{"formula": "honeycomb Na2IrO3", "xc": "r²SCAN", "ρ_calc [g/cm3]": 7.03, "energy above the convex hull of competing phases [meV atom⁻¹]": 8, "energy of cohesion [eV per atom]": 4.34, "D(EF) [per eV per atom]": 0.11}
{"formula": "Hf11Nb5N16", "sg": "No. 107", "case": "NSP calculation", "xc": "r²SCAN", "ρ_calc [g/cm3]": 12.09, "energy of cohesion [eV per atom]": 7.29, "D(EF) [per eV per atom]": 0.208}
{"formula": "La2MnTaO6", "sg": "No. 14", "xc": "r²SCAN", "ρ_calc [g/cm3]": 7.63, "energy above the convex hull of competing phases [meV atom⁻¹]": 111, "energy of cohesion [eV per atom]": 6.75}
{"formula": "MgV2Si4O10(OH)F", "sg": "No. 2", "xc": "r2SCAN+U", "ρ_calc [g/cm3]": 3.10, "energy above the convex hull of competing phases [meV atom⁻¹]": 7}
{"formula": "BeZnGe2As4", "sg": "P-42c", "xc": "r²SCAN", "ρ_calc [g/cm3]": 5.09, "energy above the convex hull of competing phases [meV atom⁻¹]": 23, "energy of cohesion [eV per atom]": 3.27}
{"formula": "CsCuWTe4", "sg": "No. 82", "xc": "r²SCAN", "ρ_calc [g/cm3]": 5.89, "energy above the convex hull of competing phases [meV atom⁻¹]": 22, "energy of cohesion [eV per atom]": 3.48}
{"formula": "BaSnO3", "sg": "No. 194", "xc": "r²SCAN", "ρ_calc [g/cm3]": 7.02, "energy above the convex hull of competing phases [meV atom⁻¹]": 18, "energy of cohesion [eV per atom]": 5.21, "observed": "BaSnO3 (perovskite type, Pm-3m): density = 7.232 g/cm³ (X-ray cell volume)"}
{"formula": "NaRhP2O7", "sg": "No. 14", "xc": "r2SCAN+rVV10", "ρ_calc [g/cm3]": 3.96, "energy above the convex hull of competing phases [meV atom⁻¹]": -26, "energy of cohesion [eV per atom]": 5.18}
{"formula": "Y3SbO7", "sg": "Cmcm", "xc": "r²SCAN", "ρ_calc [g/cm3]": 5.72, "energy above the convex hull of competing phases [meV atom⁻¹]": -53, "energy of cohesion [eV per atom]": 6.41}
{"formula": "Cs2CeCuF6", "sg": "No. 225", "xc": "r2SCAN+U", "ρ_calc [g/cm3]": 5.12, "energy above the convex hull of competing phases [meV atom⁻¹]": 153}
{"formula": "Sb2TeSe2", "sg": "Pnma", "xc": "r2SCAN+rVV10", "ρ_calc [g/cm3]": 5.97, "energy above the convex hull of competing phases [meV atom⁻¹]": 25, "energy of cohesion [eV per atom]": 2.90}
{"formula": "BiCu12Cd5InGe5Te24", "sg": "No. 5", "xc": "HSEsol", "ρ_calc [g/cm3]": 6.16, "energy above the convex hull of competing phases [meV atom⁻¹]": 31}
{"formula": "Na2BiNbO6", "sg": "No. 146", "xc": "r²SCAN", "ρ_calc [g/cm3]": 5.41, "energy above the convex hull of competing phases [meV atom⁻¹]": 45, "energy of cohesion [eV per atom]": 4.76}
{"formula": "SrLu2Hf4S12", "sg": "No. 162", "xc": "r²SCAN", "ρ_calc [g/cm3]": 5.32, "energy above the convex hull of competing phases [meV atom⁻¹]": 21, "energy of cohesion [eV per atom]": 5.76}
{"formula": "SrLaScZrO6", "sg": "Pc", "xc": "r²SCAN", "ρ_calc [g/cm3]": 5.60, "energy above the convex hull of competing phases [meV atom⁻¹]": 7, "energy of cohesion [eV per atom]": 6.94}
{"formula": "SiAs2O7", "sg": "No. 4", "xc": "r²SCAN", "ρ_calc [g/cm3]": 3.93, "energy above the convex hull of competing phases [meV atom⁻¹]": 53, "energy of cohesion [eV per atom]": 4.73}
{"formula": "Mn5Ga", "sg": "Cmmm", "xc": "r²SCAN", "ρ_calc [g/cm3]": 6.49, "energy above the convex hull of competing phases [meV atom⁻¹]": 10, "energy of cohesion [eV per atom]": 3.26, "D(EF) [per eV per atom]": 0.51}
{"formula": "Ba31O30(OH)Br", "sg": "No. 107", "xc": "PBE0", "ρ_calc [g/cm3]": 5.86, "energy above the convex hull of competing phases [meV atom⁻¹]": 29}
{"formula": "α-quartz SiO2", "sg": "P3121", "xc": "r²SCAN", "ρ_calc [g/cm3]": 2.63, "energy above the convex hull of competing phases [meV atom⁻¹]": -390, "energy of cohesion [eV per atom]": 6.47, "observed": "density = 2.65 g/cm³ (β-quartz (low-temperature form, trigonal), 293 K), cohesive energy = 1857 kJ/mol (α-quartz, 298 K, atomisation enthalpy at 25 °C)"}
{"formula": "Cs2SrNi4Ge4", "sg": "I4/mmm", "xc": "r2SCAN+rVV10", "ρ_calc [g/cm3]": 5.00, "energy above the convex hull of competing phases [meV atom⁻¹]": 85, "energy of cohesion [eV per atom]": 3.90, "D(EF) [per eV per atom]": 0.64}
{"formula": "Rh2MnPb", "sg": "Fm-3m", "xc": "r²SCAN", "ρ_calc [g/cm3]": 12.10, "energy above the convex hull of competing phases [meV atom⁻¹]": 4, "energy of cohesion [eV per atom]": 4.52, "D(EF) [per eV per atom]": 0.32}
{"formula": "NaAc2SbO6", "sg": "No. 14", "xc": "r²SCAN", "ρ_calc [g/cm3]": 7.96, "energy above the convex hull of competing phases [meV atom⁻¹]": -53, "energy of cohesion [eV per atom]": 5.59}
{"formula": "Y3Co8Ge", "sg": "No. 194", "xc": "r²SCAN", "ρ_calc [g/cm3]": 7.58, "energy above the convex hull of competing phases [meV atom⁻¹]": 126, "energy of cohesion [eV per atom]": 4.65, "D(EF) [per eV per atom]": 0.93}
{"formula": "Sn2(AsO4)(PO4)(OH)2·2H2O", "sg": "P1", "xc": "r²SCAN", "ρ_calc [g/cm3]": 3.62, "energy above the convex hull of competing phases [meV atom⁻¹]": 25, "energy of cohesion [eV per atom]": 4.28}